Simulation summary

According to r2SCAN meta-GGA, alpha-CdSO4 (Pmn21) has a bulk modulus of 69 GPa.
At the r2SCAN+U level, Fe2(HPO3)F2 (Pnma) shows a bulk modulus of 77 GPa.
According to r2SCAN+U, Zn2WMoO6 (P21/c) has a bulk modulus of 210 GPa.
According to r2SCAN+rVV10, C4H6O2N2 (P21/c) has a bulk modulus of 23 GPa.
At the r2SCAN meta-GGA level, SrAg2GeSe2S2 (C2) shows a bulk modulus of 41 GPa.
At the r2SCAN+rVV10 level, Ba5Bi2OTe (P4/mmm) shows a bulk modulus of 35 GPa.
According to r2SCAN meta-GGA, MnAu4Sn intermetallic (P4/mmm) has a bulk modulus of 114 GPa.
According to r2SCAN+rVV10, yttrium indium selenide (Y5InSe4) (I4/m) has a bulk modulus of 75 GPa.
According to r2SCAN meta-GGA, Ta3Ni2Pt3 intermetallic (Immm) has a bulk modulus of 257 GPa.
At the r2SCAN meta-GGA level, calcium silver phosphide (CaAgP) (P21/m) shows a bulk modulus of 73 GPa.
At the r2SCAN meta-GGA level, calcium iridium germanide (CaIr2Ge2) (I4/mmm) shows a bulk modulus of 131 GPa.
At the r2SCAN meta-GGA level, Ag2InAl (Pmm2) shows a bulk modulus of 83 GPa.